Computed values

According to PBEsol ΔSCF on r²SCAN+rVV10 geometries, a C atom (in a molecule with no bond to the surface; bonded to 3 H and O; one of 3 alike) of intact adsorbed SiPh(OMe)3 on silanol-terminated SiO2 (α-cristobalite, (101) face) with 4.9 single ≡Si–OH sites per nm² (adsorbate coverage of 0.61 per nm²) (remark: its lab check passed, but had no case like this) has a core-level C 1s binding energy (from the vacuum level of the adsorbate-free surface, calibrated to one measured line) of 292.34 eV.